DFT results

formula	space group	case	functional	remark	result	experimental value
HfZrS3Se	P3m1	As substituting for S (site 1 of 3), 1 in 12	HSE06	-	theoretical max. energy gap near E_F 0.473 eV; theoretical electronic gap between occupied and empty levels 0.000 eV	-
CuAlTi2O6	R3, #146	neutral Al vacancy (V_Al), 40-atom host supercell	HSE06	-	theoretical max. energy gap near E_F 0.976 eV; theoretical electronic gap between occupied and empty levels 0.829 eV; total spin moment per cell 3 Bohr magnetons; highest spin magnetic moment among all atomic sites 0.786 Bohr magnetons	-
Ta2O5	Cmmm, #65	Nb on the Ta site (Nb_Ta), 1 of 8 replaced	PBE0@PBE	-	theoretical max. energy gap near E_F 4.559 eV; theoretical electronic gap between occupied and empty levels 4.559 eV	undoped Ta2O5 (phase not stated): band gap = 4.2 eV (300 K)
HfZr3SSe7	P3m1	-	r2SCAN+rVV10	-	theoretical max. energy gap near E_F 0.426 eV; theoretical electronic gap between occupied and empty levels 0.426 eV	-
SnGe3Si2N8	Pm, #6	neutral N vacancy (V_N) (site 2 of 8), 28-atom host supercell	r2SCANh	doubtful: the moment doesn't fit the electron count, so bands are partly filled on this k-mesh	theoretical max. energy gap near E_F 0.833 eV; theoretical electronic gap between occupied and empty levels 0.000 eV; total spin moment per cell 0.750 Bohr magnetons; highest spin magnetic moment among all atomic sites 0.066 Bohr magnetons	-
Hf2GeSiO8	I-4, #82	neutral Ge antisite on the Hf site (Ge_Hf) (site 1 of 2), 24-atom host supercell	HSE06@PBE	-	theoretical max. energy gap near E_F 3.759 eV; theoretical electronic gap between occupied and empty levels 3.759 eV	-
Ge3SiO8	Immm, #71	neutral O vacancy (V_O) (site 2 of 3), 36-atom host supercell	PBE0@PBE	-	theoretical max. energy gap near E_F 4.523 eV; theoretical electronic gap between occupied and empty levels 4.523 eV	-
Ga3AlB2P6	Cm	neutral Ga vacancy (site 1 of 2), 36-atom cell	PBE+D3(BJ)	-	theoretical max. energy gap near E_F 0.622 eV; theoretical electronic gap between occupied and empty levels 0.000 eV	-